DFT-HSE06 run on monoclinic HfO2 in P21/c, Tc on Hf's site, net spin 0 μB at charge +3 and 1 μB at charge +2 (remark: such energies were too low in their lab check) finished: vertical emission energy for radiative electron capture at charge state +3 = 4.38 eV